Computed values

| Compound | System | Functional | Remark | Result |
|---|---|---|---|---|
| amorphous Al2O3 with 7.2 OH/nm² | reaction Mo(CO)6 → Mo(CO)5* + CO at a full inhibitor layer of HCOOH (bound by HCOOH + OH* → CHO2* + H2O; 4.5 per nm²), at a gas pressure of 10 Pa, in a 1.11 nm² simulation cell | transition-state theory on optB88-vdW//r²SCAN+rVV10 | not checked against measurements; from a constrained structure, not a true saddle; one patch of a glass that a learned potential made; the slab has a lower form; with estimated vibrations | log10 of the net rate per site in s⁻¹ at 150 °C, ignoring competing reactions -21.1; log10 of the net rate per site in s⁻¹ at 250 °C, ignoring competing reactions -17.0; log10 of the net rate per site in s⁻¹ at 350 °C, ignoring competing reactions -14.3 |
| amorphous Si3N4 surface with 4.3 NH2 nm⁻² and 4.3 NH nm⁻² | reaction [C2H3O2]* + Ru(dmbd)(CO)3 → [C2H3O2]Ru(dmbd)(CO)2* + CO (Ru(dmbd)(CO)3 = tricarbonyl(2,3-dimethylbutadiene)ruthenium) at a full inhibitor layer of acetic acid (bound by AcOH + NH2* → C2H3O2* + NH3; 4.3 per nm²), less one molecule per cell,, at a gas pressure of 10 Pa, in a 1.16 nm² simulation cell | transition-state theory on HSE06-D3(BJ)//r²SCAN+rVV10 | not checked against measurements; an unconfirmed saddle; its edge-sharing tetrahedra may be unusually reactive; one patch of a glass that a learned potential made; the slab has a lower form; with estimated vibrations | log10 of the net rate per site in s⁻¹ at 150 °C, ignoring competing reactions -17.4; log10 of the net rate per site in s⁻¹ at 250 °C, ignoring competing reactions -14.7; log10 of the net rate per site in s⁻¹ at 350 °C, ignoring competing reactions -12.8 |
| bare (100) face of TiN | reaction [C2H3O2]* + Ru(EtCp)(dmpd) → dmpd* + [C2H3O2]Ru(EtCp)* (Ru(EtCp)(dmpd) = (2,4-dimethylpentadienyl)(ethylcyclopentadienyl)ruthenium) at a full inhibitor layer of acetic acid (bound by AcOH → C2H3O2* + ½ H2; 5.6 per nm²), at a gas pressure of 10 Pa, in a 1.78 nm² simulation cell | transition-state theory on rev-vdW-DF2//r²SCAN+rVV10 | not checked against measurements; from a constrained structure, not a true saddle; its electronic state is in doubt; the final products' energy is unknown; with estimated vibrations | log10 of the net rate per site in s⁻¹ at 150 °C, ignoring competing reactions -65.8; log10 of the net rate per site in s⁻¹ at 250 °C, ignoring competing reactions -53.5; log10 of the net rate per site in s⁻¹ at 350 °C, ignoring competing reactions -45.2 |
| pristine Co(0001) | reaction Hacac → C5H7O2* + H* (by C-H scission; Hacac = acetylacetone (enol)), at a gas pressure of 10 Pa, in a 0.84 nm² simulation cell | transition-state theory on r²SCAN+rVV10 | this method missed its lab check on sticking probabilities; assumes that the H is carried off | log10 of the net rate per site in s⁻¹ at 150 °C, ignoring competing reactions 4.4; log10 of the net rate per site in s⁻¹ at 250 °C, ignoring competing reactions 4.4; log10 of the net rate per site in s⁻¹ at 350 °C, ignoring competing reactions 4.3; log10 of the net rate per site in s⁻¹ at 450 °C, ignoring competing reactions 3.9 |